We ran PBE+U on Co4Na2O7Zn2 (P4_2nm) and found that its magnetic moment per atom is 0.00 Bohr magnetons per atom.